Computed values

Formula, System, Theory, Remark, Average length of the stretching bonds [Å]
α-cristobalite SiO2(101) with 4.9 single silanols per nm², "band of the symmetric Ga-C stretch of CH3 bonded to Ga (one mode per cell) at the reacting site after the step Hf-O-H* + GaMe3 → Hf-O-GaMe2* + CH4 (earlier: HfCl4 binds at O-H and loses Cl as HCl, then H2O replaces the grafted group's Cl with OH, releasing HCl (three times)), 1.6 nm² cell", rev-vdW-DF2, the product may have lower forms, 1.960